pair of neutral He and Mo atoms in vacuum, lowest state found, E(AB) − E(A) − E(B)
functional: scalar-relativistic Hartree-Fock
remark: not checked against measurements
two-body interaction energy at 0.7 Å separation: 76.09 eV
two-body interaction energy at 0.8 Å separation: 48.92 eV
two-body interaction energy at 0.9 Å separation: 32.27 eV
two-body interaction energy at 1 Å separation: 21.59 eV
two-body interaction energy at 1.1 Å separation: 14.57 eV
two-body interaction energy at 1.2 Å separation: 9.953 eV

pair of neutral K and Ru atoms in vacuum, lowest electronic state found, classical scattering, repulsive part of the potential, vs. center-of-mass energy
functional: scalar-relativistic r2SCAN
remark: not checked against measurements
momentum-transfer cross section at 100 eV: 3.86 Å²
momentum-transfer cross section at 300 eV: 2.40 Å²
momentum-transfer cross section at 1000 eV: 1.30 Å²
momentum-transfer cross section at 3000 eV: 0.638 Å²

MoSi2, step running along the [1-11] direction on the (110) facet, C11b structure, unreconstructed, one layer high, from the vicinal (3 2 -1) surface with terraces 9.8 Å wide, lowest-energy edge termination in PBEsol at midway chemical potentials, whose least coordinated atom is Si with 5 neighbours, stoichiometric
functional: RPBE on rescaled PBEsol geometries
remark: the same calculation in r2SCAN+rVV10 missed its lab check
formation energy per step-edge period: 391 meV
ledge energy per unit length: 85.8 meV/Å

clean (110) facet of W, reaction [C2H5O]* + HfI4 → I* + [C2H5O]HfI3 at a full inhibitor layer of ethanol (bound by EtOH → C2H5O* + ½ H2; 6.7 per nm²), surface cell area 1.48 nm², p = 10 Pa
functional: transition-state theory on rev-vdW-DF2//r2SCAN+rVV10
remark: not checked against measurements; a lower path may exist; from a constrained structure, not a true saddle; with estimated vibrations
Arrhenius activation energy for reaction from the adsorbed state (250 °C): 0.82 eV
log10 of the forward rate constant from the adsorbed state (s⁻¹) at 250 °C: 4.2
log10 of the reverse rate constant in s⁻¹ at 250 °C: 3.9
log10 of the reactive sticking coefficient at 250 °C: -9.5

amorphous Al2O3 with 7.2 OH per nm², reaction O-H* + Mo(NMe2)4 → O-Mo(NMe2)3* + HNMe2 (Mo(NMe2)4 = tetrakis(dimethylamido)molybdenum) at a full inhibitor layer of bis(dimethylamino)dimethylsilane (bound by SiMe2(NMe2)2 + H* → SiC4H12N* + C2H7N; 1.8 per nm²), 1.11 nm² cell, gas at 10 Pa
functional: transition-state theory on rev-vdW-DF2//r2SCAN+rVV10
remark: not checked against measurements; from a constrained structure, not a true saddle; its electronic state is in doubt; one patch of a glass that a learned potential made; the slab has a lower form; with estimated vibrations
log10 of the net rate per site in s⁻¹ at 150 °C, for this reaction in the absence of competing ones: -15.3
log10 of the net rate per site in s⁻¹ at 250 °C, for this reaction in the absence of competing ones: -13.4
log10 of the net rate per site in s⁻¹ at 350 °C, for this reaction in the absence of competing ones: -12.1

decomposition of surface-bound MoHO2Cl to surface-bound MoO2Cl and hydrogen adatom on Mo(110)
functional: harmonic transition-state theory on optB88-vdW//rev-vdW-DF2
remark: the same calculation in rev-vdW-DF2 missed its lab check on barriers; the barrier may be too low, as DFT didn't follow the whole path
log10 k_fwd (s⁻¹) at 200 °C: 8.2
log10 k_fwd (s⁻¹) at 300 °C: 9.0
log10 k_fwd (s⁻¹) at 400 °C: 9.5
log10 of the reverse reaction rate per site in s⁻¹ at unit coverages and 300 °C: 7.2

amorphous InGaZnO4 (cooled at 270 K/ps), H atom (of a hydroxyl; nearest O at 0.969 and 2.31 Å; its O has Ga at 1.83 Å (which has 4 O)) at interstitial H (charge -1; as a hydroxyl; nearest metals Ga at 2.3 Å, Ga at 2.8 Å, In at 3.3 Å, In at 3.3 Å and In at 3.6 Å)
functional: r2SCAN meta-GGA
remark: such values missed their lab check, which had only other elements; a learned potential made the glass; metals trap two of the electrons, and in HSE06 such forms are almost never as stable as charge +1
²H quadrupole coupling constant C_Q: 0.297 MHz
asymmetry η_Q of the quadrupole coupling tensor: 0.05

the gas-phase dissociation InCl2(PH3)⁻ → InCl(PH3)⁻ + Cl
functional: ωB97M-V//ωB97X-D3(BJ)
remark: not checked against measurements
dissociation energy at 0 K: 4.79 eV

Sn in place of one Ni atom 4.0 Å below the Ni/Si-terminated NiSi(111) surface, axes b < a < c
functional: r2SCAN+rVV10 on rescaled rev-vdW-DF2 geometries
remark: the same calculation in rev-vdW-DF2 missed its lab check on pure metals; metastable, as a structure with a displaced host atom lies over 1 eV lower
substitution energy (Sn taken from solid α-Sn, Ni returned to ferromagnetic solid Ni): 4.07 eV

gas-phase ion-pair formation e⁻ + Hf(CH2tBu)Cl3 → HfCl3⁻ + CH2tBu⁺ (rearranged) + e⁻
functional: r2SCAN-D4//ωB97X-D3(BJ)
remark: not checked against measurements
thermodynamic threshold (T = 0 K): 8.43 eV

Ru in P63/mmc, hexagonal, freestanding NW (wire axis ∥ [10-10], D = 0.94 nm), 24 atoms/cell
functional: PBEsol + non-self-consistent spin-orbit coupling on rescaled r2SCAN geometries
remark: functionals differ widely on its moments
density of states at the Fermi level: 1.75 states/(eV atom)

midpoint of the 1/6[11-2](111) slip path in a random fcc Cu0.917Pd0.083 alloy, no solute enrichment or depletion
functional: PBEsol on r2SCAN geometries
remark: not checked against measurements
GSFE: 187 mJ/m²